Calculated properties

Within HSE06, Sc2PAs in R-3m is found to have an electronic density of states near the Fermi level (within about 0.2 eV) of 0.086 states/eV per atom.
Within WC, a Cu2AlTeSe2(110) slab in Cmc2_1 (11.9 Å thick) is found to have an electronic density of states near the Fermi level (within about 0.2 eV) of 0.624 states/eV per atom.
Within r2SCAN, a Ti6CoS2(10-10) slab in P-62m (5.8 Å thick) is found to have a specific surface energy of 1.59 J/m2.
Within MACE-MPA-0 (machine-learned potential), B substituting for Si in Zn2GeSiP4 in I-4 (1 in 4) is found to have a substitution energy of 1.03 eV.